Computed values

Q: What does PBEsol+D3(BJ) give for CdKP (P6_3/mmc)?
A: The volume is 25.5 Å³/atom.

Q: What does hybrid DFT (HSE06) give for Br2ClHRb4 (P2/m) (-1% uniaxial strain along [001])?
A: The volume is 37.6 Å³/atom.

Q: What does SOGGA give for CdSeTeZn (Pmm2) (+3% biaxial strain in the (001) plane)?
A: The volume is 28.2 Å³/atom.

Task: estimate the DFT (PBEsol) result for S2Se3Zn5 (Imm2) (+2.4% uniaxial strain along [010]).
Answer: volume 21.2 Å³/atom